When KBrCl2 [R-3m] (+1.5% shear strain between [1-100] and [0001]) is calculated with DFT-LDA, the strain energy Es is -0.007 meV atom⁻¹ and the shear stress is -0.007 GPa.

When KGaPH [P3m1, No. 156] is calculated with PET-MAD-S 1.6 (machine-learned potential), the lowest zone-center optical phonon frequency (negative if imaginary) is 115.9 cm^-1.

We ran SevenNet-l3i5 (machine-learned potential) on W2RuPt [I4/mmm, No. 139] and found that its c44 is 116.9 GPa, its VRH Poisson's ratio is 0.383, its polycrystalline longitudinal elastic wave velocity vl is 4.775 km/s, its transverse sound velocity vt of the polycrystalline aggregate is 2.077 km/s and its ΘD (elastic) is 280.8 K.

When TaWGeSi3 [P4mm, No. 99] is calculated with r²SCAN+SOC, the cell volume per atom is 14.3 Å^3/atom.

When YbCo2 [Fd-3m, No. 227] (+1% isotropic strain within the (001) plane) is calculated with DFT-LDA (remark: doubtful), the strain energy Es is 0.919 meV atom⁻¹ and the mean biaxial stress (tension positive) is 1.192 GPa.

We ran SCAN+rVV10 on Y4S3O4 [Amm2, No. 38] and found that its formation enthalpy is -3.30 eV/atom.

We ran r²SCAN+SOC on La2W4Si3GeC2 [I4mm, No. 107] and found that its cell volume per atom is 16.5 Å^3/atom.

When Zr3Te5Se [R3, No. 146] (at the lattice parameters of Pt3Te5Se) is calculated with rVV10, the lowest zone-center optical phonon frequency (negative if imaginary) is 40.55 cm^-1.

We ran HSE06 hybrid DFT on NbMnPt2 [I4/mmm, No. 139] (remark: not the ground state) and found that its formation enthalpy is -0.72 eV/atom.

When CaZrN2 [R-3m, No. 166] (+1% isotropic strain within the (0001) plane) is calculated with DFT (PBEsol), the cell volume per atom is 13.2 Å^3/atom.

We ran AM05 on Al4As2PSb [I-4, No. 82] (remark: doubtful) and found that its electron band mass is 0.28 mₑ.

When NbCoMo4 [Cmm2, No. 35] (at the lattice parameters of NbWMo4) is calculated with HSE06 hybrid DFT, the net magnetization is 0.36 μ_B/atom.

We ran DFT (PBEsol) on RbCsZn2P2 [P-3m1, No. 164] and found that its cell volume per atom is 26.4 Å^3/atom.

We ran HSE06+D3(BJ) on AgAuCl4 [C2/c, No. 15] (+1% isotropic strain within the (001) plane) and found that its calculated E_gap is 1.98 eV.

When Ta2NbVS8 [Pmm2, No. 25] is calculated with r²SCAN+D3(BJ), the net magnetization is 0.29 μ_B/atom.

When MgPd2Ga [Cmcm] is calculated with HSEsol, the calculated E_gap is 0.00 eV.

We ran DFT (PBEsol) on CaNiGa6 [P4/mmm, No. 123] and found that its DOS within ~0.2 eV of EF is 0.285 states/eV per atom, its G_VRH is 38.00 GPa, its Young's modulus (Voigt–Reuss–Hill average) is 97.94 GPa, its c11 is 129.0 GPa, its c12 is 35.62 GPa and its c13 is 59.25 GPa.

We ran r2SCAN meta-GGA on hexagonal Mn3Ge (-0.75% uniaxial deformation along [0001]) and found that its lowest zone-center optical phonon frequency (negative if imaginary) is 113.8 cm^-1.

We ran r2SCAN meta-GGA on zinc-blende ZnS [F-43m] and found that its direction-averaged optical dielectric constant is 5.431, its orientationally averaged refractive index in the long-wavelength limit is 2.330 and its linear birefringence (e-ray index minus o-ray index) is 0.000. In the lab, it shows an electronic permittivity of 5 (zincblende) and a refractive index of 2.37 (sphalerite, at 589 nm). In the lab, ZnS (wurtzite, P63mc) shows a size of the birefringence of 0.02.

We ran DFT (PBEsol) on Ag2ZnGeSe4 [I-4] and found that its cell volume per atom is 24.2 Å^3/atom.

When CdAlAsSe [R3m, No. 160] (-2% isotropic strain within the (0001) plane) is calculated with HSE06 hybrid DFT, the calculated direct gap Eg,dir is 1.949 eV.

We ran HSE12s on Pt3Pd6TlCd2 [C2/m, No. 12] and found that its DOS within ~0.4 eV of EF is 0.487 states/eV per atom.

We ran r2SCAN meta-GGA on BaSrCa2Pt [P4/mmm] and found that its cell volume per atom is 40.4 Å^3/atom.

We ran HSE12s+SOC on Cu2GeSeTe2 [Cm] and found that its DOS within ~0.4 eV of EF is 0.137 states/eV per atom.

When Pb4GeTe5 [Immm] is calculated with r²SCAN+rVV10 (remark: doubtful: it includes the strain energy of another functional's geometry), the formation enthalpy is -0.38 eV/atom.

When LaH2I [R-3m] (+3% shear strain between [11-20] and [1-100]) is calculated with r²SCAN+D3(BJ) (remark: without LO-TO splitting), the highest Γ-point phonon frequency is 1058 cm^-1.

We ran r2SCAN meta-GGA on Nb2V3Al [R-3m] (+1.2% biaxial strain in the (11-20) plane) and found that its εzz (z normal to the (11-20) plane) is -1.283 %.

When Cs2Na2HgP2 [R-3m, No. 166] is calculated with DFT (PBEsol), the ΘD (elastic) is 113.2 K.

We ran optB88-vdW on Y5InN6 [P2/m, No. 10] and found that its calculated direct gap Eg,dir is 0.687 eV.

We ran vdW-DF-cx on Ta3NbSe8 [R-3m, No. 166] and found that its formation enthalpy is -0.82 eV/atom.

When Al5N2P2Sb [R3m] (+2.25% uniaxial strain along [11-20]) is calculated with PET-OMat-S (machine-learned potential), the cell volume per atom is 17.7 Å^3/atom.

When Al2Cl2IBr3 [P1, No. 1] is calculated with rVV10, the hole eff. mass (directional harmonic avg.) is 1.182 mₑ, the G_VRH is 10.06 GPa, the Young's modulus (Voigt–Reuss–Hill average) is 25.84 GPa, the maximum zone-centre phonon frequency ω_max of the modelled cell is 369.5 cm^-1, the excess enthalpy over a mechanical mixture of P1 AlClBr2 and P1 AlClI2 is 5.267 meV atom⁻¹ and the VRH Poisson's ratio is 0.285.